Computed values

third transition state in the aqueous cleavage of the Si-O bond of Si(OH)2F-OH by HF, 3 further explicit waters, etchant at 1 mol/L, associative path; at this point: Si-O breaks by B3LYP-D4/C-PCM -> d(Si–O) for the bond to the leaving group 2.341 Å, abs(ν_imag) 31 1/cm
first transition state in the aqueous cleavage of the Si-O bond of Si(OSiH3)2(SiH3)-OSiH3 (a cluster model of silicon's native oxide) by water, 3 further explicit waters, in pure water, associative path; at this point: Si-O forms and 2 H transfers by B3LYP-D4/C-PCM -> d(Si–O) for the bond to the leaving group 1.701 Å, abs(ν_imag) 624 1/cm, bond-forming Si–O distance 1.807 Å, attack angle relative to the bond to the leaving group 88 °
third transition state in the aqueous cleavage of the Si-O bond of SiF3-OB(OH)2 (a cluster model of borosilicate glass) by HF with H3O⁺, 3 further explicit waters, etchant at 1 mol/L, its parts already together, associative path; at this point: Si-O breaks by B3LYP-D4/C-PCM -> d(Si–O) for the bond to the leaving group 2.994 Å, abs(ν_imag) 61 1/cm
first intermediate in the aqueous cleavage of the Si-O bond of Si(OSiH3)F2-OSiH3 (a cluster model of SiO2) by NH2OH (by its O), 3 further explicit waters, etchant at 1 mol/L, associative path; at this point: adduct by B3LYP-D4/C-PCM -> d(Si–O) for the bond to the leaving group 1.653 Å
homogeneous gas-phase protolytic reaction between SiH2I2 and HCOOH producing SiHI2OCHO and H2 by ωB97X-D3(BJ) -> new Si–O bond length in the first product 1.67 Å, Mayer bond order (MBO) of the newly formed Si–O bond in the first product 1.13, Hirshfeld charge q(Si) in the first product 0.32 e, d(H–H) of the new bond in the second product 0.76 Å, Mayer bond order of the new H-H bond in the second product 1.00
the first intermediate in the aqueous cleavage of the Si-O bond of SiF3-OSi(CH3)3 (a cluster model of a silylated oxide or low-k film) by OH⁻, 3 further explicit waters, etchant at 1 mol/L, associative path; at this point: adduct by B3LYP-D4/C-PCM -> d(Si–O) for the bond to the leaving group 1.640 Å
fourth intermediate in the aqueous cleavage of the Si-O bond of Si(NHSiH3)2(OH)-OSiH3 (a cluster model of silicon oxynitride) by HF with H3O⁺, 3 further explicit waters, etchant at 1 mol/L, its parts already together, associative path; at this point: adduct by B3LYP-D4/C-PCM -> d(Si–O) for the bond to the leaving group 1.882 Å, new-bond length d(Si–F) 1.703 Å, ∠(new bond, bond to LG) 85 °
first transition state in the aqueous cleavage of the Si-O bond of Si(OSiH3)2(OH)-OSiH3 (a cluster model of SiO2) by HO2⁻ (keeping its O-O bond), 3 further explicit waters, etchant at 1 mol/L, associative path; at this point: Si-O forms by B3LYP-D4/C-PCM -> d(Si–O) for the bond to the leaving group 1.633 Å, abs(ν_imag) 117 1/cm, bond-forming Si–O distance 2.517 Å, attack angle relative to the bond to the leaving group 76 °
the second transition state in the aqueous cleavage of the Si-O bond of Si(OSiH3)2(CH3)-OSiH3 (a cluster model of a low-k organosilicate) by HF, 3 further explicit waters, etchant at 1 mol/L, associative path; at this point: Si-O breaks and H transfer by B3LYP-D4/C-PCM -> d(Si–O) for the bond to the leaving group 1.878 Å, abs(ν_imag) 466 1/cm
first intermediate in the aqueous cleavage of the Si-O bond of Si(OSiH3)F2-OSiH3 (a cluster model of SiO2) by water, 3 further explicit waters, in pure water, associative path; at this point: adduct by B3LYP-D4/C-PCM -> d(Si–O) for the bond to the leaving group 1.644 Å
gaseous Si(OH)4, name: tetrahydroxysilane by ωB97X-D3(BJ) -> center-to-ligand Si-O separation 1.636 Å, minimum bond angle θ(O–Si–O) 106 °, max. bond angle O-Si-O 116 °
first intermediate in the aqueous cleavage of the Si-O bond of Si(OH)F2-OSiH3 (a cluster model of SiO2) by F⁻, 2 further explicit waters, etchant at 1 mol/L, associative path; at this point: adduct by B3LYP-D4/C-PCM -> d(Si–O) for the bond to the leaving group 1.670 Å
second reaction intermediate of Si-O bond breaking in the wet etching of SiO2 by aqueous OH⁻ (cluster model Si(OH)3-OSi(OH)3), 6 further explicit waters, etchant at 1 mol/L, associative path; at this point: adduct by B3LYP-D4/C-PCM -> d(Si–O) for the bond to the leaving group 1.656 Å
second intermediate in the aqueous cleavage of the Si-O bond of SiF3-OB(OH)3⁻ (a cluster model of borosilicate glass) by F⁻, 3 further explicit waters, etchant at 1 mol/L, associative path; at this point: adduct by B3LYP-D4/C-PCM (remark: continuum solvation is poor at so high a charge) -> d(Si–O) for the bond to the leaving group 1.702 Å
first transition state in the aqueous cleavage of the Si-O bond of Si(OSiH3)3-OH (a cluster model of SiO2) by acetic acid, 3 further explicit waters, etchant at 1 mol/L, associative path; at this point: Si-O forms and H transfer by B3LYP-D4/C-PCM -> d(Si–O) for the bond to the leaving group 1.695 Å, abs(ν_imag) 285 1/cm, bond-forming Si–O distance 2.038 Å, attack angle relative to the bond to the leaving group 84 °
third intermediate in the aqueous cleavage of the Si-O bond of Si(OH)F2-OSiH3 (a cluster model of SiO2) by F⁻, 3 further explicit waters, etchant at 1 mol/L, associative path; at this point: adduct by B3LYP-D4/C-PCM -> d(Si–O) for the bond to the leaving group 2.022 Å
second intermediate in the aqueous cleavage of the Si-O bond of Si(OSiH3)F2-OSiH3 (a cluster model of SiO2) by F⁻, 3 further explicit waters, etchant at 1 mol/L, associative path; at this point: adduct by B3LYP-D4/C-PCM -> d(Si–O) for the bond to the leaving group 1.715 Å
fourth transition state in the aqueous cleavage of the Si-O bond of Si(NHSiH3)2(OH)-OSiH3 (a cluster model of silicon oxynitride) by H3PO4, 3 further explicit waters, etchant at 1 mol/L, associative path; at this point: 2 H transfers by B3LYP-D4/C-PCM -> d(Si–O) for the bond to the leaving group 1.719 Å, abs(ν_imag) 436 1/cm
second transition state in the aqueous cleavage of the Si-O bond of Si(OH)F2-OH by F⁻, 3 further explicit waters, etchant at 1 mol/L, associative path; at this point: Si-O forms by B3LYP-D4/C-PCM -> d(Si–O) for the bond to the leaving group 1.716 Å, abs(ν_imag) 98 1/cm, bond-forming Si–O distance 2.470 Å, attack angle relative to the bond to the leaving group 81 °
second transition state in the aqueous cleavage of the Si-O bond of Si(OH)3-OGa(OH)2(H2O) (a cluster model of a silicate of Ga) by HF2⁻, 3 further explicit waters, etchant at 1 mol/L, associative path; at this point: 2 H transfers by B3LYP-D4/C-PCM -> d(Si–O) for the bond to the leaving group 1.734 Å, abs(ν_imag) 705 1/cm
second transition state in the aqueous cleavage of the Si-O bond of SiF3-OB(OH)3⁻ (a cluster model of borosilicate glass) by H3PO4, 3 further explicit waters, etchant at 1 mol/L, associative path; at this point: H transfer by B3LYP-D4/C-PCM -> d(Si–O) for the bond to the leaving group 1.741 Å, abs(ν_imag) 239 1/cm
second intermediate in the aqueous cleavage of the Si-O bond of Si(OSi(OH)3)2F-OSi(OH)3 (a cluster model of SiO2) by HF, 3 further explicit waters, etchant at 1 mol/L, associative path; at this point: adduct by B3LYP-D4/C-PCM -> d(Si–O) for the bond to the leaving group 2.028 Å
transition state in the aqueous cleavage of the Si-O bond of Si(CH3)3-OSiH3 (a cluster model of a low-k organosilicate) by HF with H3PO4, 3 further explicit waters, etchant at 1 mol/L, its parts already together, direct path with no adduct; at this point: Si-F forms, Si-O breaks and 4 H transfers by B3LYP-D4/C-PCM -> d(Si–O) for the bond to the leaving group 1.894 Å, abs(ν_imag) 155 1/cm, bond-forming Si–F distance 1.987 Å, attack angle relative to the bond to the leaving group 175 °
the first intermediate in the aqueous cleavage of the Si-O bond of Si(OH)3-OSi(OH)F2 (a cluster model of SiO2) by acid hydrolysis with H3O⁺, 3 further explicit waters, etchant at 1 mol/L, associative path; at this point: adduct by B3LYP-D4/C-PCM -> d(Si–O) for the bond to the leaving group 1.712 Å